gas-phase reaction N2H4 → NHNH + H2; ωB97M(2)//PBE0-D3(BJ) (remark: not checked against measurements); Δ_rH(298 K): 109.1 kJ mol⁻¹